formula & space group & case & method & remark & result \\
\hline
Ru2CoPtSi8 & P4mm & - & PBE & - & N(E) within ~0.4 eV of EF 0.426 states/eV per atom \\
TaCr2 & P63/mmc & at 20 GPa & vdW-DF-cx & - & N(E) within ~0.4 eV of EF 0.900 states/eV per atom \\
ZrW5N6 & C2/m & - & r2SCAN & - & N(E) within ~0.4 eV of EF 0.398 states/eV per atom \\
WTiV2O8 & C2/m & +4.5% uniaxial strain along [100] & PBE & - & N(E) within ~0.4 eV of EF 0.503 states/eV per atom; DOS spin polarization near EF 71.84 %; largest atomic spin magnetic moment 1.508 μB; E_strain 9.951 meV per atom; σ_uniaxial (tensile > 0) 7.115 GPa \\
W5GeSi2 & Ima2 & - & vdW-DF2 & doubtful: the average over energy may be far from the value at the Fermi level itself, and can even change the other way & N(E) within ~0.4 eV of EF 0.570 states/eV per atom \\
PdSe2 (palladium diselenide) & Pbca & - & TPSS & - & N(E) within ~0.4 eV of EF 0.575 states/eV per atom \\
TiRuO4 & P-42_1m & biaxially strained by -0.5% in the (100) plane & LDA & - & N(E) within ~0.4 eV of EF 0.470 states/eV per atom; E_strain 0.266 meV per atom; mean in-plane normal stress in the tension-positive convention -1.015 GPa \\
W2CO & Cc & - & PBEsol & - & N(E) within ~0.4 eV of EF 0.429 states/eV per atom \\
WTiO4 & P-421m & +4.5% biaxial strain in the (001) plane & MS2 & doubtful: the average over energy may be far from the value at the Fermi level itself, and can even change the other way & N(E) within ~0.4 eV of EF 0.407 states/eV per atom \\
CoNi7Ge4Si4 & Pm & - & r2SCAN & - & N(E) within ~0.4 eV of EF 0.285 states/eV per atom \\
W3VS7Se & P3m1 & biaxially strained by -2.4% in the (0001) plane & PBE+D3(BJ) & - & N(E) within ~0.4 eV of EF 0.211 states/eV per atom; DOS spin polarization near EF -12.22 %; largest atomic spin magnetic moment 0.472 μB; E_strain 18.68 meV per atom; mean in-plane normal stress in the tension-positive convention -7.242 GPa \\
Al4HfZrC5 & R3m & +2% biaxial strain in the (0001) plane & PBEsol & - & N(E) within ~0.4 eV of EF 0.168 states/eV per atom; E_strain 13.35 meV per atom; mean in-plane normal stress in the tension-positive convention 8.811 GPa \\